According to rev-vdW-DF2, an ordered monolayer of the carboxylic acid C12H24O2 (R-COOH → RCOO* + ½ H2, R = undecyl) on unmodified NiAl (110) surface (4.33 molecules per square nanometre, with 1 in the computational cell) (remark: not checked against measurements) has a reaction energy per molecule (from the uncoated surface and the gas, negative if favourable) of -2.38 eV, a reaction energy per area (from the uncoated surface and the gas, negative if favourable) of -10.3 eV/nm² and a work function of the uncoated surface of 4.95 eV.

According to rev-vdW-DF2, an ordered monolayer of the sulfonic acid C18H38O3S (R-SO3H → RSO3* + ½ H2, R = octadecyl) on bare Al(111) (4.84 molecules per nm², 1 per cell) (remark: not checked against measurements; a thicker slab binds a little more weakly) has a reaction energy per molecule (from the uncoated surface and the gas, negative if favourable) of -3.42 eV and a reaction energy per area (from the uncoated surface and the gas, negative if favourable) of -16.6 eV/nm².

According to r2SCAN+rVV10 on rev-vdW-DF2 geometries, an ordered monolayer of the phosphonic acid C4H11O3P (R-PO(OH)2 → RPO3H* + ½ H2, R = butyl) on unmodified TiC (100) surface (3.57 molecules per square nanometre, with 1 in the computational cell) (remark: not checked against measurements) has a reaction energy per molecule (from the uncoated surface and the gas, negative if favourable) of -2.19 eV and a work function of the uncoated surface of 4.57 eV.

According to r2SCAN+rVV10 on rev-vdW-DF2 geometries, an ordered monolayer of the amine C12H27N (R-NH2 → RNH2*, R = dodecyl) on bare Ti(0001) (3.85 molecules per nm², 2 per cell) (remark: not checked against measurements; r2SCAN+rVV10's magnetism here may be an artefact; without spin, though the layer may be magnetic) has a reaction energy per molecule (from the uncoated surface and the gas, negative if favourable) of -2.23 eV.

According to optB88-vdW on rev-vdW-DF2 geometries, an ordered monolayer of the phosphonic acid C6H2F5O3P (R-PO(OH)2 → RPO3H* + H*, R = pentafluorophenyl, H* on a surface anion) on bare AlN(10-10) (3.24 molecules per nm², 2 per cell) (remark: not checked against measurements; protons moved, so the layer isn't quite the equation's product) has a reaction energy per molecule (from the uncoated surface and the gas, negative if favourable) of -7.35 eV.

At the optB88-vdW on rev-vdW-DF2 geometries level, an ordered monolayer of the amine C6H7N (R-NH2 → RNH2*, R = phenyl) on bare hexagonal La2O3(0001) (2.99 molecules per nm², 2 per cell) (remark: not checked against measurements) shows a reaction energy per molecule (from the uncoated surface and the gas, negative if favourable) of -1.20 eV.

According to optB88-vdW on rev-vdW-DF2 geometries, an ordered monolayer of the carboxylic acid C7H5F9O2 (R-COOH → RCOO* + ½ H2, R = 1H,1H,2H,2H-perfluorohexyl) on bare (111)-oriented platinum surface (2.5 molecules per square nanometre, with 1 in the computational cell) (remark: not checked against measurements) has a reaction energy per molecule (from the uncoated surface and the gas, negative if favourable) of -0.98 eV.

According to BEEF-vdW on rev-vdW-DF2 geometries, an ordered monolayer of the phosphonic acid C6H6F9O3P (R-PO(OH)2 → RPO3H* + H*, R = 1H,1H,2H,2H-perfluorohexyl, H* on a surface anion) on (001) face of bare monoclinic WO3 (3.69 molecules per square nanometre, with 2 in the computational cell) (remark: not checked against measurements; protons moved, so the layer isn't quite the equation's product) has a reaction energy per molecule (from the uncoated surface and the gas, negative if favourable) of -1.91 eV.

According to BEEF-vdW on rev-vdW-DF2 geometries, an ordered monolayer of the alkene C8H8 (C-H* + R-CH=CH2 → C-CH2CH2R*, R = phenyl) on diamond(111) fully terminated by H, one H per top-layer C atom (5.21 molecules per square nanometre, with 2 in the computational cell) (remark: not checked against measurements) has a reaction energy per molecule (from the uncoated surface and the gas, negative if favourable) of 0.43 eV.

At the BEEF-vdW on rev-vdW-DF2 geometries level, an ordered monolayer of the carboxylic acid C8H8O2 (R-COOH → RCOO* + ½ H2, R = benzyl) on bare (111)-oriented rhodium surface (4.02 molecules per square nanometre, with 2 in the computational cell) (remark: not checked against measurements) shows a reaction energy per molecule (from the uncoated surface and the gas, negative if favourable) of -0.78 eV and a work function of the uncoated surface of 5.36 eV.

According to BEEF-vdW on rev-vdW-DF2 geometries, an ordered monolayer of the phosphonic acid C12H24F3O3P (R-PO(OH)2 → RPO3H* + ½ H2, R = 12,12,12-trifluorododecyl) on bare (111)-oriented gold surface (4.58 molecules per square nanometre, with 1 in the computational cell) (remark: not checked against measurements; without the herringbone reconstruction) has a reaction energy per molecule (from the uncoated surface and the gas, negative if favourable) of -0.76 eV and a work function of the uncoated surface of 5.34 eV.

At the rev-vdW-DF2 level, an ordered monolayer of the aminosilane C12H29NSi (O-H* + R-SiMe2(NMe2) → O-SiMe2R* + HNMe2, R = octyl) on α-quartz SiO2(10-10) with 7.6 vicinal silanols per nm² (2.55 molecules per square nanometre, with 2 in the computational cell) (remark: not checked against measurements) shows a reaction energy per molecule (from the uncoated surface and the gas, negative if favourable) of -1.11 eV and a reaction energy per area (from the uncoated surface and the gas, negative if favourable) of -2.8 eV/nm².